Computed values

With transition-state theory with Eckart tunneling on ωB97M-V//ωB97X-D3(BJ), we obtain for the gas-phase abstraction Rh(acac)3 + OH → Rh(CH3C(O)CHC(CH2)O)(acac)2 + H2O (acac: acetylacetonate) (remark: not checked against measurements; overstated, as the saddle lies below the reactants) a log10 k at 100 °C (high-pressure limit, k in cm³ molecule⁻¹ s⁻¹) of -12.5, a log10 k at 200 °C (high-pressure limit, k in cm³ molecule⁻¹ s⁻¹) of -12.6, a log10 k at 300 °C (high-pressure limit, k in cm³ molecule⁻¹ s⁻¹) of -12.6 and a log10 k at 400 °C (high-pressure limit, k in cm³ molecule⁻¹ s⁻¹) of -12.6.
With DD-RSH-CAM, we obtain for Ca incorporated on the Si sublattice ($\mathrm{Ca_{Si}}$) in β-Si$_3$N$_4$ a charge-state transition level (0/-1) referenced to the VBM of 1.73 eV, a charge-state transition level (0/-1) under the CBM of 5.15 eV, a charge-state transition level (-1/-2) referenced to the VBM of 2.43 eV and a charge-state transition level (-1/-2) under the CBM of 4.45 eV.
With DFT-r2SCAN, we obtain for the complex formed by In incorporated on the Zn sublattice and Cu incorporated on the Zn sublattice ($\mathrm{In_{Zn}}$–$\mathrm{Cu_{Zn}}$) in ZnO (charge 0) a Bader effective charge of an individual Zn atom at a distance of 3.8 Å from the defect center of 1.27 e, an average Bader charge of 2 Zn atoms 4.0 Å from the defect center of 1.27 e, an average Bader charge of 2 Zn atoms 4.3 Å from the defect center of 1.27 e, a Bader effective charge of an individual O atom at a distance of 4.4 Å from the defect center of -1.27 e and a Bader effective charge of an individual Zn atom at a distance of 4.6 Å from the defect center of 1.27 e.
Calculations on the reaction Ru(chd)(CO)3* → Ru(cyclo[CH2CHCHCHCHCH])(CO)3* + H* on Ru(0001) (chd: 1,3-cyclohexadiene) with r2SCAN+rVV10//rev-vdW-DF2 (remark: this method puts whole depositions too far uphill) yield a reaction energy relative to isolated adsorbed species, without coadsorbate interactions of -0.39 eV.
Calculations on an O atom (bonded to 1 Si at 1.68 Å, 1 Zr at 2.06 Å and 1 Hf at 2.26 Å; 2.1 Å from the defect's centre; 0.1 Å into the amorphous SiO2 from the interface) at an O vacancy (charge -1; spin moment 1 μB; 0.3 Å into the orthorhombic Hf0.5Zr0.5O2 from the interface) in a stack of orthorhombic Hf0.5Zr0.5O2(100) on amorphous SiO2 with PBEsol ΔSCF on HSE06 geometries (remark: atoms' shifts narrowly missed their lab check; one small model of the interface; the alloy is an ordered stand-in; the mean of any spin-split line; includes this model's interface dipole) yield a core-level O 1s binding-energy shift (relative to the mean line inside the orthorhombic Hf0.5Zr0.5O2 without the defect) of -0.10 eV.
Calculations on an unsupported 8-cation-layer (101) slab cleaved from ferroelectric o-HfO$_2$ (Pca21) (polar axis c, with 3 × (O replaced by 2 F) on each face per 36 Å² cell) with r2SCAN+rVV10 (remark: not checked against measurements; includes the effect of the field from its faces' net charge; it may have no barrier to the lower form; only metastable) yield a half the slab's total excess 2D stress along the 5.01 Å lattice vector (tensile positive) of 0.41 N/m, a half the slab's total excess 2D stress perpendicular to the 5.01 Å lattice vector (tensile positive) of 0.05 N/m and an absolute excess shear stress per surface along the 5.01 Å lattice vector of 0.52 N/m.
Calculations on Ta at the Σ5 (210)[001] symmetric tilt grain boundary in fcc Cu (substituting for Cu, 7.0 solute atoms per nm²) with DFT-r2SCAN yield a minimum Ta-Cu distance of 2.66 Å, a Ta solute Bader net charge of 1.29 e and an extra boundary-normal displacement of the grains compared with the clean boundary (positive = expansion) of 0.38 Å.
Calculations on substitutional Fe on the Li site at the 180° (11$\bar{2}$0) domain wall of LiNbO$_3$ (R3c) (the Y wall, charge +2, defect at (0.25, 0.25, 0.25) of the non-polar parent's rhombohedral cell, one defect per 82 Å² of wall) with r2SCAN on r2SCAN+rVV10 geometries (remark: not checked against measurements) yield a domain-wall motion barrier without the defect, for the same wall area of 0.213 eV.
With DFT-PBEsol, we obtain for HfO$_2$ (Pca2₁) doped with Ti at 6.25% of the cation sublattice ((001) film at +2% biaxial strain, one quasi-random Hf30Ti2O64 cell) (remark: not checked against measurements) a direction-averaged clamped-strain static permittivity of 27.2, a κ along the surface normal of the film (static, fixed strain) of 27.4, a mean electronic dielectric constant of 5.25, a static dielectric constant for E ∥ a (long axis), clamped cell of 22.8, a static dielectric constant along b at fixed strain of 31.4 and a static relative permittivity ε$_r$ along the polar c-axis at constant strain of 27.4.
With transition-state theory on r2SCAN+rVV10 (no better than guessing on published processes), we obtain for the initial uptake of tricarbonyl(trimethylenemethane)ruthenium after the inhibitor iodoethane (100 Pa; a layer with a one-molecule gap in each cell wherever it stays) on pair of bare Ru(0001) and, as its reference, amorphous SiO$_2$ with 4.1 OH/nm² (precursor at 10 Pa) (remark: this method missed its lab check on sticking probabilities; first steps on ideal surfaces, not a film's selectivity; one patch of a glass that a learned potential made; the reference surface relaxed to a lower form; the slab has a lower form; this approach missed its lab check on selectivity; uptake on Ru(0001) may be too high) a log10 of the relative uptake rate on Ru(0001) versus SiO$_2$ at 150 °C of 7.6.
With r2SCAN+rVV10, we obtain for a surface O atom (bonded to Zn and Ga, and to Si of the adsorbate; 0.5 Å below the adsorbate-free surface's top heavy atom) beside intact adsorbed SiH(NMe2)3 on bare non-crystalline InGaZnO$_4$ (coverage 0.86 per nm²) (remark: one small patch, and a learned potential made the glass; at best metastable, as a reacted form is lower; a bond of the surface opens) a length of the O–Zn bond of 2.00 Å, a length of the O–Ga bond of 2.22 Å and a substrate–adsorbate bond distance d(O–Si) of 1.70 Å.
With transition-state theory with Eckart tunneling on PBE0-D3(BJ)//ωB97X-D3(BJ), we obtain for the gas-phase reaction Ru(C2H5)Cp(CO)2 + C6H5OH → Ru(OC6H5)(C2H5)(CO)2 + CpH (second reactant: a molecular model of a phenolic hydroxyl; surface modeled: an oxidised carbon mask, or a resist) (remark: not checked against measurements; part of the path wasn't followed, so the barrier may be higher) a log10 k at 100 °C (high-pressure limit, k in cm³ molecule⁻¹ s⁻¹) of -30.5, a log10 k at 200 °C (high-pressure limit, k in cm³ molecule⁻¹ s⁻¹) of -27.4, a log10 k at 300 °C (high-pressure limit, k in cm³ molecule⁻¹ s⁻¹) of -25.4 and a log10 k at 400 °C (high-pressure limit, k in cm³ molecule⁻¹ s⁻¹) of -24.0.
Calculations on the band of the antisymmetric Hf-Cl stretch of Cl bonded to Hf (mixed with the skeletal bend at In bonded to six O; antisymmetric In-O stretch of OH bonded to three In; the lower in wavenumber of 2 such; one mode per cell) at the reacting site after the step O-H* + HfCl4 → O-HfCl3* + HCl on hydroxylated bixbyite In2O3(111), with 3.4 bridging OH per nm² (1.8 nm² cell) with r2SCAN+rVV10 (remark: not checked against measurements; the product may have lower forms; less sure, as it couples to atoms that were held) yield an absolute IR intensity A per cell (E-field perpendicular to the surface) of 1.2 km/mol.
With transition-state theory with Eckart tunneling on ωB97M-V//ωB97X-D3(BJ), we obtain for GaF$_3$ + HCl → GaClF$_2$ + HF (gas-phase protonolysis) (remark: this method missed its lab check on rates; overstated, as the saddle lies below the reactants) a log10 of the reaction efficiency k/k$_{coll}$ at 100 °C in the high-pressure limit of -0.1, a log10 of the reaction efficiency k/k$_{coll}$ at 200 °C in the high-pressure limit of -0.4, a log10 of the reaction efficiency k/k$_{coll}$ at 300 °C in the high-pressure limit of -0.8 and a log10 of the reaction efficiency k/k$_{coll}$ at 400 °C in the high-pressure limit of -1.2.
With RPBE//rev-vdW-DF2, we obtain for Rh(hfac) adsorbed on Rh(211) (hfac: hexafluoroacetylacetonate) (remark: the same calculation in rev-vdW-DF2 missed its lab check) a formation energy w.r.t. Rh(s) + H$_2$O(g) + CH$_4$(g) + HF(g) + H$_2$(g) of 11.47 eV.
Calculations on gaseous RhF2⁻ (triplet, anion of: rhodium difluoride) with ωB97M-V//ωB97X-D3(BJ) (remark: the singlet is spin-contaminated, so the true gap is probably about twice this) yield a triplet-to-singlet electronic energy change of 0.43 eV.
With rev-vdW-DF2 with HSE06 band edges, we obtain for a Na interstitial defect ($\mathrm{Na_{i}}$) in inverse spinel Zn$_2$SnO$_4$ [#91] (with the pure elements as reservoirs) (remark: a lower state may be missing; not checked against measurements) a midgap formation energy of -0.60 eV and a stable charge state q at midgap E$_F$ of 1 e.
With DD-RSH-CAM, we obtain for Zn on Sc's site in ScAl7N8 [Cm] (an ordered alloy) (remark: this method missed its lab check on levels) a 0–0 transition energy for electron capture starting from charge state 0 of 4.35 eV, a Franck–Condon shift for electron capture at charge 0 of 0.84 eV, an average phonon energy ⟨ħω⟩ for electron trapping at a defect of charge 0 of 69 meV, a Huang–Rhys factor (lower bound) for electron capture in the 0 charge state of 12.2, a classical barrier height E$_b$ for radiationless electron capture at defect charge 0 of 3.65 eV and an emission peak energy for radiative electron capture in charge state 0 of 3.51 eV.
With CCSD(T)//ωB97X-D3(BJ), we obtain for the gas-phase dissociative electron attachment e⁻ + AlCl2Br → AlCl2 + Br⁻ (remark: not checked against measurements) a thermochemical threshold at 0 K of 0.99 eV.
Calculations on the reaction BuSH → SBu* + H* (by S-H scission, with the H going to the surface's O; BuSH = butanethiol) on (2×1)-O/Mo(110) with 1/2 ML of O at 3-fold sites (1.12 nm² cell) with r2SCAN+rVV10 yield a product-state length of the newly formed H–O bond of 0.96 Å.
Calculations on an In atom (neighbours O at 2.09, 2.13, 2.15, 2.18 and 2.19 Å; nearest metal In at 3.24 Å; 2.34 Å from the defect) at an O vacancy (charge +1; the missing O was bonded to 3 In; nearest metals In at 2.1 Å, In at 2.2 Å, In at 2.3 Å, Ga at 3.0 Å and Ga at 3.4 Å) in amorphous InGaZnO_x (In/Ga/Zn molar ratio 3/2/1) with DFT-r2SCAN (remark: a learned potential made the glass; it may ionize in a larger cell; this form is never the stable one in HSE06) yield a s-like net spin within the atom's PAW radius of 0.006 electrons, a p contribution to the atom's net spin in its projector augmented-wave (PAW) sphere of 0.005 electrons and a spin-up minus spin-down d occupation in the atom's PAW sphere of 0.003 electrons.
With r2SCAN+rVV10, we obtain for the removal of one surface atom as SiF2(g) on dimer-reconstructed Si(100)-(2×1) surface, each dimer atom capped by one H, after uptake of 2.5 HF nm⁻² (1.18 nm² cell) (remark: not checked against measurements; a rebuilt layer, which a real surface needn't reach; an upper bound) an energy of removal at the most favourable site found, using surface ligands where any are needed of 2.25 eV.
Calculations on the SiCl$_3$CH$_3$ adsorbate on the Si termination of HfSi(210) (axis convention b < c < a) with rev-vdW-DF2 (remark: this method missed its lab check on binding energies) yield a Gibbs adsorption energy within the harmonic approximation at 200 °C and 10 Pa of 0.52 eV, a Gibbs adsorption energy within the harmonic approximation at 300 °C and 10 Pa of 0.76 eV and a Gibbs adsorption energy within the harmonic approximation at 400 °C and 10 Pa of 1.00 eV.
Calculations on CaGeO$_3$ crystallized in a perovskite lattice (stress-free, space group Pnma, pseudocubic axes a ≤ b ≤ c) with DFT-PBEsol (remark: the same calculation in r2SCAN+rVV10 missed its lab check) yield a soft-mode frequency along the a axis of 210 cm^-1, a polar soft-mode frequency ω$_{SM}$ along b of 252 cm^-1, a soft-mode frequency along the c axis of 252 cm^-1, an a-axis soft-mode contribution normalized to the a-axis ionic dielectric constant of 0.29, a fraction of the b-axis ionic permittivity due to the soft mode of 0.11 and a soft-mode fraction of the ionic dielectric constant along c of 0.11.
With ωB97M-V//ωB97X-D3(BJ), we obtain for La(NH$_2$)$_3$⁻(g) → La(NH$_2$)$_2$⁻(g) + NH$_2$(g) (remark: not checked against measurements) a ΔE$_{diss}$(0 K) of 3.61 eV.
Calculations on Be incorporated on the Si sublattice ($\mathrm{Be_{Si}}$) in α-quartz SiO$_2$ [#154] (charge -1, spin 1/2, about C1 symmetry, nucleus: O with 1 Si at 1.61 Å and 1 Be at 1.65 Å, with the most spin) with DFT-HSE06 (remark: the sign means little, as η is near 1) yield an e²qQ/h for ¹⁷O of 7.98 MHz and an electric field gradient asymmetry parameter of 0.96.
With B2GP-PLYP-D3(BJ)//ωB97X-D3(BJ), we obtain for the gas-phase dissociative electron attachment e⁻ + Pt(OH) → Pt⁻ + OH (remark: not checked against measurements) a thermochemical threshold at 0 K of 1.01 eV.
With ωB97M-V//ωB97X-D3(BJ), we obtain for the gas-phase dissociation HNEtMe → CH3NHCHCH3 + H (parent molecule: ethylmethylamine) (remark: not checked against measurements) a bond dissociation energy (BDE) at 0 K of 3.81 eV.
With ωB97M-V/SMD//B3LYP-D4, we obtain for the breaking of the gallium–oxygen bond by H$_3$PO$_4$ in water in the Ga(OH)$_2$(H$_2$O)–OSn(OH)$_3$ cluster model of indium, gallium, zinc or tin oxide (for example IGZO or ITO) (3 further explicit waters, etchant at 1 mol/L, a path on which the metal first binds the new group) (remark: this method missed its lab check; rough, as its top isn't a saddle; the metal has fewer neighbors than in many solids, so may react far more easily than its film; the metal may hold too few waters; ωB97M-V's barriers on metals are below measured ones; forms with a further bridge, which can be much lower, were left out) a gas-phase electronic energy term in the Gibbs free energy barrier ΔG‡ at 25 °C of 31.6 kJ/mol, a contribution of implicit solvation to the free energy of activation at 25 °C of 26.2 kJ/mol, a zero-point correction to the Gibbs free energy barrier at 25 °C of -11.8 kJ/mol, a thermal contribution to the activation enthalpy (excluding zero-point energy) at 25 °C of 1.0 kJ/mol and a −TΔ‡S (25 °C) of -4.4 kJ/mol.
Calculations on the reaction O2* → 2 O* on Ni/Si-terminated NiSi(010) (axes b < a < c) with harmonic transition-state theory on optB88-vdW//rev-vdW-DF2 (remark: the same calculation in rev-vdW-DF2 missed its lab check on barriers; it probably has a faster way to split; no saddle was found on the path) yield a log10 k$_{fwd}$ (s⁻¹) at 200 °C of 13.0, a log10 k$_{fwd}$ (s⁻¹) at 300 °C of 13.1, a log10 k$_{fwd}$ (s⁻¹) at 400 °C of 13.1, a log₁₀(k_−1/s⁻¹), reverse step, per site with θ = 1 for each reacting adsorbate, T = 300 °C of -22.5 and a base-10 logarithm of the reactive sticking coefficient at 300 °C of 0.0.
With ωB97M-V/C-PCM//B3LYP-D4, we obtain for the aqueous-phase reaction of H2O with Si(SiH$_3$)$_3$-SiH$_3$ (Si cluster model) that breaks the Si-Si bond (3 further explicit waters, in pure water, direct path with no adduct) (remark: this method missed its lab check) an activation free energy at 25 °C (largest rise from the reactants or any earlier minimum) of 168.0 kJ/mol and a common logarithm of the transition-state theory (TST) rate per bond per second in pure water at 25 °C of -16.6.
With a collision-limit estimate on ωB97M(2)//PBE0-D3(BJ), we obtain for the gas-phase reaction Nb(NtBu)(OMe)3 → Nb(NtBu)(OMe)2 + OMe (remark: not checked against measurements) a maximum possible log10 k∞ at 200 °C, k∞ in s⁻¹ of -28.7, a maximum possible log10 k∞ at 300 °C, k∞ in s⁻¹ of -20.2 and a maximum possible log10 k∞ at 400 °C, k∞ in s⁻¹ of -14.1.